First-principles data

Calculations on tetragonal CoPdNi$_2$ (P4/mmm) with HSE (remark: doubtful: it relaxed to a cell whose proportions differ from the given one's by over 8%) yield a lowest optical phonon at the zone centre (negative if imaginary) of 141.6 cm⁻¹.

With MS2, we obtain for tetragonal ordered Mg$_{0.5}$Cd$_{0.5}$S (I4$_1$/amd) (remark: doubtful: it includes the strain energy of another functional's geometry) a formation energy of -1.0 eV per atom.

With r2SCAN+D3(BJ)-ATM, we obtain for monoclinic Hf$_2$ZrTe$_3$S$_2$Se (Cm) a volume of 28 Å³ per atom.

With r2SCAN+D3(BJ), we obtain for rhombohedral Y$_2$S$_2$Se (R$\bar{3}$m) a volume of 26 Å³ per atom.

Calculations on trigonal ordered Mg$_{0.5}$Cd$_{0.5}$S$_{0.5}$Se$_{0.5}$ (P3m1) (-1.5% biaxial strain parallel to (0001)) with r²SCAN yield a volume of 25 Å³ per atom.

With GGA-PBEsol, we obtain for tetragonal ZrTaFe$_2$ (P4/mmm) a formation energy of -0.2 eV per atom.

Calculations on Y2Br4ICl (Cm) with HSE06+D3 yield a mean distance from the Y site to its 6 nearest neighbours of 2.807 Å.

Calculations on TeO3 (R-3c) (+3% uniaxial strain along [0001]) with HSE yield a calculated smallest direct gap of 2.676 eV.

Calculations on trigonal Cu$_2$GaAl$_2$ (P$\bar{3}$m1) with r²SCAN yield a phonon-limited resistivity at 300 K of 9 μΩ cm.

With TPSS, we obtain for NaLiS2 (P-6m2) a calculated band gap of 0.5 eV.

Calculations on monoclinic Li$_2$CdSiSe$_3$Te (Cm) with r²SCAN yield a mean distance from Se to its 4 nearest neighbours of 2.515 Å.

With LDA, we obtain for tetragonal MgPdAu$_6$ (I4/mmm) a calculated band gap of 0.0 eV.

Calculations on Co3Pt3Ni2 (Fmmm) with EAM (force field) yield a shear modulus (Hill average) of 57.21 GPa, a Young's modulus (Hill average) of 157.2 GPa, a highest zone-centre vibration of the computed cell of 263.4 cm⁻¹, a Poisson's ratio (Hill average) of 0.374, a longitudinal speed of sound in a polycrystal of 4.361 km/s and a transverse speed of sound in a polycrystal of 1.957 km/s.

Calculations on trigonal LaInGe (P3m1) with PET-OMAD-S (machine-learned potential) yield a bulk modulus of 49 GPa.

Calculations on Ti4Cr4C3N (I4mm) with HSE yield a volume of 10 Å³ per atom.

Calculations on trigonal RhIr (P$\bar{3}$m1) with vdW-DF3-opt1 yield a volume of 14 Å³ per atom.

Calculations on tetragonal LuScAs$_2$O$_8$ (I$\bar{4}$m2) (+1.5% [001]/[100] shear strain) with Hartree-Fock yield a calculated band gap of 15.4 eV.

With r²SCAN, we obtain for tetragonal BeCdHg$_2$Te$_4$ (P$\bar{4}$2m) a volume of 32 Å³ per atom.

With MACE-MPA-0 (machine-learned potential), we obtain for tetragonal ordered In$_{0.8}$Al$_{0.2}$As (I$\bar{4}$) a shear modulus (Hill average) of 23.21 GPa, a Young's modulus (Hill average) of 61.28 GPa, an elastic constant C11 of 81.71 GPa, an elastic constant C12 of 40.73 GPa, an elastic constant C13 of 48.03 GPa and an elastic constant C33 of 74.60 GPa.

With r2SCAN+D4, we obtain for Rb4SeTe (R-3m) (-3.6% biaxial strain in the (11-20) plane) (remark: without LO-TO splitting) a highest zone-center phonon of 118 cm⁻¹.

Calculations on monoclinic Ti$_3$S$_2$O$_4$ (C2/m) with rVV10 yield a hole mass (harmonic mean over directions) of 0.564 m_e, a shear modulus (Hill average) of 25.96 GPa, a Young's modulus (Hill average) of 66.13 GPa, a highest zone-centre vibration of the computed cell of 612.2 cm⁻¹ and a Poisson's ratio (Hill average) of 0.274.

With MACE-MPA-0 (machine-learned potential), we obtain for orthorhombic Cu$_2$GeSSe$_2$ (Cmc2$_1$) (+1.2% biaxial strain parallel to (010)) an energy relative to the unstrained cell of 1.847 meV/atom and a mean in-plane stress, positive in tension of 1.162 GPa.

With GGA-PBEsol, we obtain for tetragonal MgCrO$_2$ (P4/mmm) (remark: not the ground state) a density of states within about 0.2 eV of the Fermi level of 0.290 states/eV per atom, a mean Fermi velocity of 4.599 10⁵ m/s, a spin polarisation near the Fermi level of 45.39 %, a shear modulus (Hill average) of 82.36 GPa, a Young's modulus (Hill average) of 207.4 GPa and an elastic constant C11 of 258.1 GPa.

Calculations on rhombohedral SrMgCuZn (R3m) with r²SCAN yield a resistivity from phonons at 300 K (in the basal plane) of 10.94 μΩ cm, a resistivity from phonons at 300 K (along c) of 25.44 μΩ cm, an electron-phonon coupling constant λ of 0.361 and an electrons' mean free path at 300 K of 10.29 nm.